DFT results

low-density non-crystalline InGaZnO4 (mass density 4.75 g/cm³), In atom (neighbours O at 1.99, 2.15, 2.16 and 2.26 Å; H at 1.84 Å; nearest metal Ga at 3.01 Å; 1.84 Å from the defect) at an O vacancy holding one H (charge 0; as H on metal; the missing O was bonded to 2 In and 1 Zn; nearest metals In at 2.1 Å, Zn at 2.5 Å, In at 2.5 Å, Zn at 2.6 Å and Zn at 3.7 Å); HSE06 on r2SCAN geometries (remark: not checked against measurements; a learned potential made the glass; this method's Ga and In couplings were 30 to 70% too small in two measured radicals; the isotropic part lacks core polarization; this form is never the stable one in HSE06); isotropic ¹¹⁵In HFCC: 112 MHz; smallest-magnitude eigenvalue of the In-115 hyperfine matrix: 106 MHz; ¹¹⁵In A-tensor principal value (middle by absolute value): 107 MHz; principal ¹¹⁵In hyperfine coupling constant of greatest magnitude: 123 MHz